{"compound": "amorphous oxide with a metal composition of In:Ga:Zn = 4:2:3", "system": "O atom (bonded to 2 In and 2 Zn at 1.92 to 2.27 Å), defect-free, quenched sample 5", "method": "r2SCAN with semicore states", "remark": "such values missed their lab check; a learned potential made the glass", "¹⁷O quadrupole coupling C_Q (eQV_zz/h) [MHz]": 3.57}
{"compound": "amorphous oxide with a metal composition of In:Ga:Zn = 5:1:3", "system": "O atom (bonded to 1 In, 1 Ga and 1 Zn at 1.83 to 2.12 Å), defect-free, quenched sample 2", "method": "r2SCAN", "remark": "such values missed their lab check; a learned potential made the glass", "¹⁷O quadrupole coupling C_Q (eQV_zz/h) [MHz]": 4.53, "quadrupolar asymmetry": 0.26}
{"compound": "amorphous InZnO_x (In/Zn = 1/3)", "system": "O atom (bonded to 4 Zn; 3.42 Å from the defect) at an O vacancy holding one H (charge +1; as H on metal; the missing O was bonded to 1 In and 3 Zn; nearest metals Zn at 1.9 Å, In at 2.1 Å, Zn at 2.3 Å, Zn at 2.8 Å and Zn at 3.2 Å)", "method": "r2SCAN", "remark": "such values missed their lab check; a learned potential made the glass", "¹⁷O quadrupole coupling C_Q (eQV_zz/h) [MHz]": 3.48, "quadrupolar asymmetry": 0.84}
{"compound": "InGaZnO4 in the amorphous state", "system": "O atom (bonded to 1 Ga and 2 Zn; to 1 In, 1 Ga and 1 Zn without the defect; 2.18 Å from the defect) at an O vacancy (charge +2; the missing O was bonded to 1 In, 1 Ga and 1 Zn; nearest metals Zn at 2.3 Å, In at 2.6 Å, Ga at 2.7 Å, Zn at 3.2 Å and In at 3.4 Å)", "method": "LAK on r2SCAN geometries", "remark": "such values missed their lab check; a learned potential made the glass", "¹⁷O quadrupole coupling C_Q (eQV_zz/h) [MHz]": 4.21}
{"compound": "amorphous oxide with a metal composition of In:Ga:Zn = 4:1:1", "system": "O atom (bonded to 2 Ga and 1 Zn; 3.52 Å from the defect) at interstitial H (charge +1; as a hydroxyl; nearest metals In at 2.7 Å, In at 2.8 Å, In at 2.9 Å, In at 3.0 Å and In at 3.1 Å)", "method": "HSE06 on r2SCAN geometries", "remark": "such values missed their lab check; a learned potential made the glass; includes a lasting rearrangement of the glass", "¹⁷O quadrupole coupling C_Q (eQV_zz/h) [MHz]": 5.61}
{"compound": "amorphous oxide with a metal composition of In:Ga:Zn = 3:1:2", "system": "O atom (bonded to 4 In at 2.14 to 2.22 Å), defect-free, quenched sample 7", "method": "r2SCAN with semicore states", "remark": "such values missed their lab check; a learned potential made the glass", "¹⁷O quadrupole coupling C_Q (eQV_zz/h) [MHz]": -2.03}
{"compound": "amorphous In-Ga-Zn oxide (In:Ga:Zn = 2:1:1)", "system": "O atom (bonded to 3 In; 3.33 Å from the defect) at an O vacancy (charge +2; the missing O was bonded to 2 In and 1 Zn; nearest metals In at 2.5 Å, In at 2.5 Å, Zn at 2.6 Å, Ga at 2.7 Å and Ga at 3.4 Å)", "method": "LAK on r2SCAN geometries", "remark": "such values missed their lab check; a learned potential made the glass", "¹⁷O quadrupole coupling C_Q (eQV_zz/h) [MHz]": 5.27}
{"compound": "amorphous In-Zn oxide (In:Zn = 1:1)", "system": "O atom (bonded to 3 In and 1 Zn; 2.60 Å from the defect) at an O vacancy holding two H (charge +2; as one H on metal and a hydroxyl; the missing O was bonded to 4 In; nearest metals In at 1.9 Å, In at 2.2 Å, In at 2.3 Å, In at 2.3 Å and Zn at 3.5 Å)", "method": "r2SCAN", "remark": "such values missed their lab check; a learned potential made the glass; the sign means little, as η is near 1", "¹⁷O quadrupole coupling C_Q (eQV_zz/h) [MHz]": 2.73, "quadrupolar asymmetry": 0.97}